r2SCAN meta-GGA run on BeCdO2 [Pmc21] finished: lowest optical phonon at the zone centre (negative if imaginary) = 75.84 cm⁻¹, mean electronic relative permittivity = 4.230, long-wavelength refractive index (mean over directions) = 2.057
r2SCAN meta-GGA run on tetragonal Mg4RhCu [#97], +2.25% shear deformation between [110] and [001] finished: lowest optical phonon at the zone centre (negative if imaginary) = 98.87 cm⁻¹
r2SCAN+D3(BJ) run on rhombohedral BaPbI [#166], uniaxial ε_[11-20] = +3%, ε⊥ = 0 finished: lowest optical phonon at the zone centre (negative if imaginary) = 33.78 cm⁻¹
HSE06 hybrid DFT run on monoclinic Cs2Cd2SSe2 [#12], biaxial ε∥ = -2%, (100) plane finished: lowest optical phonon at the zone centre (negative if imaginary) = 31.20 cm⁻¹